DFT results

[DFT-r2SCAN] monoclinic yttrium zirconium oxide Y2ZrO5 (space group C2/c), neutral yttrium self-interstitial, supercell size: 32 atoms: maximum host-atom displacement = 0.424 Å
[DFT-PBEsol] hexagonal U-Ru-Al compound URuAl (space group P-62m), neutral aluminum self-interstitial, supercell size: 27 atoms: maximum host-atom displacement = 2.344 Å
[DFT-HSE06] hexagonal lutetium copper oxide LuCuO2 (space group P6_3/mmc), neutral helium in an interstitial position, supercell size: 32 atoms: maximum host-atom displacement = 0.315 Å
[DFT-r2SCAN] cubic lithium scandium thallium fluoride LiScTl2F6 (space group Fm-3m), neutral thallium self-interstitial, supercell size: 40 atoms: maximum host-atom displacement = 2.284 Å
[DFT-r2SCAN] tetragonal Ca-Mg-La compound Ca3Mg4La (space group P4/mmm), neutral calcium self-interstitial, supercell size: 32 atoms: maximum host-atom displacement = 1.529 Å
[r2SCAN+D3(BJ)] rhombohedral LaSAt (space group R-3m), neutral lanthanum self-interstitial, supercell size: 24 atoms: maximum host-atom displacement = 0.163 Å
[DFT-HSE06] monoclinic ScNaAs2O7 (space group C2), neutral oxygen vacancy (site 2 of 4), supercell size: 33 atoms: maximum host-atom displacement = 0.455 Å
[DFT-r2SCAN] hexagonal rubidium lutetium oxide RbLuO2 (space group P6_3/mmc), neutral lithium in an interstitial position, supercell size: 32 atoms: maximum host-atom displacement = 0.459 Å
[DFT-r2SCAN] tetragonal Pd-Au-Cu compound Pd5AuCu2 (space group I4/mmm), neutral carbon in an interstitial position, supercell size: 32 atoms: maximum host-atom displacement = 0.117 Å
[DFT-r2SCAN] cubic lithium calcium germanide Li2CaGe (space group Fm-3m), neutral lithium self-interstitial, supercell size: 64 atoms: maximum host-atom displacement = 0.531 Å
[DFT-r2SCAN] cubic Ta-Mo compound Ta3Mo5 (space group Im-3m), neutral hydrogen in an interstitial position, supercell size: 32 atoms: maximum host-atom displacement = 0.059 Å
[DFT-r2SCAN] tetragonal Mg-Y-Sc compound Mg2Y3Sc (space group P4/mmm), neutral scandium on the magnesium site, supercell size: 54 atoms: maximum host-atom displacement = 0.176 Å
[DFT-r2SCAN] monoclinic ordered K1.5Na0.5ZnSn (space group Pm), neutral hydrogen in an interstitial position, supercell size: 32 atoms: maximum host-atom displacement = 0.312 Å
[DFT-r2SCAN] Cd2OS (space group P3m1), neutral Cd vacancy (next to 1 O), 36-atom cell: maximum host-atom displacement = 0.357 Å
[DFT-r2SCAN] stannite-type MnCu2GeSe4, neutral oxygen in an interstitial position, supercell size: 32 atoms: maximum host-atom displacement = 0.579 Å
[DFT-r2SCAN] ZrTaW14 (space group Cmmm), neutral W vacancy (site 6 of 6), 32-atom cell: maximum host-atom displacement = 0.142 Å